crystal & space group & case & theory & result \\
\hline
BaMg2Ti2O7 & Imm2 & (110) surface, ending in half a plane of Ba over O & r²SCAN & mean surface excess energy per unit area 1.00 J/m²; energy of occupied surface states above the valence band maximum 0.12 eV; half the trace of the mean surface stress tensor (tensile positive) 2.4 N/m \\
YPS & Pnma & (001) surface, ending in S over S and Y & r²SCAN & E$_{surf}$ 0.5 J/m² \\